formula	space group	functional	remark	result
Na$_2$Ag$_3$O$_4$	C2/m, no. 12	r²SCAN	-	formation energy from the elements -0.61 eV per atom
CrGe2O6	Amm2	r2SCAN+U	the magnetic order is undecided	maximum on-site magnetic moment 1.92 μ_B; saturation magnetization 0.28 T; absolute value of the spin polarization at E$_F$ 100 %; FM stabilisation energy against the most favourable competing order 1 meV per magnetic atom
NbGeSb	P4/nmm, no. 129	r²SCAN	-	formation energy from the elements -0.37 eV per atom
ZnNi$_2$TeO$_6$	R3, no. 146	r²SCAN	-	maximum on-site magnetic moment 1.64 μ_B; saturation magnetization 0.00 T; FM stabilisation energy against the most favourable competing order -8 meV per magnetic atom